Q: What does DFT (PBE) give for a neutral Se vacancy in Hg2SSe [P3m1] (under -3% of biaxial strain in the (0001) plane, 36-atom cell)?
A: The average nearest-neighbor outward relaxation at the defect site is -0.322 Å and the maximum host-atom displacement is 0.733 Å.